DFT results

## platinic oxide [P6$_{3}$mc], $\mathrm{Cl_{O}}$, Wyckoff position 2b (1/3, 2/3, 0.39), in equilibrium with the host's decomposition products
r²SCAN+rVV10 with HSE06 band edges results
remark: further charges may be stable
formation energy with Fermi level in mid gap: 2.50 eV

## Cu$_{2}$SrO$_{2}$ [I4$_{1}$/amd], $\mathrm{Sr_{i}}$, Δμ at the growth limit of lowest defect ΔH$_{f}$
r²SCAN with HSE06 band edges results
remark: further charges may be stable
formation energy with Fermi level in mid gap: 3.02 eV